formula; symmetry; method; alloy formation enthalpy from the R3m parent compounds YSc3InN5 and YSc3AlN5 [meV atom⁻¹]
Al1 In1 N10 Sc6 Y2; Pm; LDA; 10.05